Computed values

crystal; space group; case; theory; remark; result
Si; Fd-3m; Ru substituting for Si at an undissociated screw dislocation, Burgers vector 1/2⟨110⟩, line along ⟨110⟩, core structure: glide set, reconstructed with a double period, one defect per 15.4 Å of line; dielectric-dependent r2SCAN hybrid on r2SCAN geometries; the same calculation in r2SCAN missed its lab check; binding energy to the dislocation (positive if they attract, charge 0) 0.18 eV
SiC; P63mc; Cu on Si's site at the C core of the basal 90° Shockley partial, 4H polytype, Burgers vector 1/3⟨1-100⟩, line along ⟨11-20⟩, glide plane (0001), core structure: glide set, with the single-period reconstruction, one defect per 12.3 Å of line; HSE06 on r2SCAN geometries; the same calculation in r2SCAN missed its lab check in Si; "binding energy to the dislocation (positive if they attract, Fermi level at mid-gap, charge 0 at the core and -1 in the bulk) 1.27 eV; binding energy to the dislocation (positive if they attract, charge +1) 2.36 eV; binding energy to the dislocation (positive if they attract, charge 0) 1.61 eV; binding energy to the dislocation (positive if they attract, charge -1) 1.20 eV; binding energy to the dislocation (positive if they attract, charge -2) 1.00 eV"
AlSb; F-43m; Fe substituting for Al at the Sb core of a 30° Shockley partial, Burgers vector 1/6⟨112⟩, line along ⟨110⟩, glide plane (111), core structure: glide set, with its core atoms paired along the line, one defect per 17.5 Å of line; HSE06 on r2SCAN geometries; "the same calculation in r2SCAN missed its lab check in Si; includes the potential of a charged line, which depends on the cell"; binding energy to the dislocation (positive if they attract, charge -1) 0.48 eV
InP; F-43m; substitutional Ni on the In site at the In-core 90° Shockley partial, Burgers vector 1/6⟨112⟩, line along ⟨110⟩, glide plane (111), core structure: glide set, with the double-period reconstruction, one defect per 16.7 Å of line; HSE06 on r2SCAN geometries; the same calculation in r2SCAN missed its lab check in Si; binding energy to the dislocation (positive if they attract, charge 0) 1.30 eV
Ge; Fd-3m; Bi_Ge at the 90° Shockley partial, Burgers vector 1/6⟨112⟩, line along ⟨110⟩, glide plane (111), core structure: glide set, with the double-period reconstruction, one defect per 16.1 Å of line; dielectric-dependent r2SCAN hybrid on r2SCAN geometries; "the same calculation in r2SCAN missed its lab check in Si; an electronic state is unsure"; binding energy to the dislocation (positive if they attract, charge +1) 0.39 eV
GaAs; F-43m; substitutional P on the Ga site at the Ga-core 90° Shockley partial, Burgers vector 1/6⟨112⟩, line along ⟨110⟩, glide plane (111), core structure: glide set, with the double-period reconstruction, one defect per 16.0 Å of line; r2SCAN; "this method missed its lab check in Si; includes the potential of a charged line, which depends on the cell"; "binding energy to the dislocation (positive if they attract, Fermi level 0.21 eV above the valence band) 1.77 eV; binding energy to the dislocation (positive if they attract, Fermi level 0.82 eV above the valence band) 1.61 eV"
GaP; F-43m; Mg substituting for Ga at the P core of the Lomer edge dislocation, Burgers vector 1/2⟨110⟩, line along ⟨110⟩, glide plane (001), core structure: 5/7 ring, one defect per 15.4 Å of line; HSE06 on r2SCAN geometries; "the same calculation in r2SCAN missed its lab check in Si; includes the potential of a charged line, which depends on the cell; the crystal between the cell's cores is strongly sheared"; binding energy to the dislocation (positive if they attract, charge -1) 1.35 eV